Crystal  Space group  System  Method  Mean distance to the nearest neighbour [Å]  Mean distance from the Rb site to its 9 nearest neighbours [Å]
Rb2PbF2Cl2  I4/mmm  on the lattice of Cs2PbF2Cl2  HSE  2.884  3.491